Computed values

Within HSE, the point defect W_Al in wurtzite aluminium nitride (charge 0, spin 3/2, about Cs symmetry, nucleus: Al with 4 N at 1.87 to 1.90 Å, 3.1 Å from the atom with the most spin, mean of 2 alike) (remark: the ground state is unsure; the isotropic part lacks core polarization) is found to have an a_iso(²⁷Al) of 8.27 MHz and a b(²⁷Al) = (A∥ − A_iso)/2 of 0.74 MHz.
Within HSE, the C_O-Ga_Al associate in alpha-aluminum(III) oxide (charge -1, spin 1/2, about C1 symmetry, nucleus: Al with 5 O at 1.85 to 2.10 Å and 1 C at 1.98 Å, 1.98 Å from the atom with the most spin) (remark: the isotropic part lacks core polarization) is found to have an a_iso(²⁷Al) of 44.5 MHz and a b(²⁷Al) = (A∥ − A_iso)/2 of 5.85 MHz.